Calculated properties

SrPd2As2 (space group P4/mmm), In substituting for Pd, 8.33% In by DFT-r2SCAN => density of states within about 0.4 eV of the Fermi energy 0.306 states/eV per atom
PtZrSe3Te (space group P3m1), Sb substituting for Te, substitution level 1/4 by rev-vdW-DF2 => density of states within about 0.4 eV of the Fermi energy 0.363 states/eV per atom
Si4Ge3C (space group P-43m), neutral Si-on-Ge antisite defect, 32-atom simulation cell by GFN1-xTB (tight binding) => density of states within about 0.4 eV of the Fermi energy 0.165 states/eV per atom
WNbCN (space group Pmm2), (010) biaxial strain ε∥ = -4.5%, ordered-cell indexing by DFT-PBE => density of states within about 0.4 eV of the Fermi energy 0.144 states/eV per atom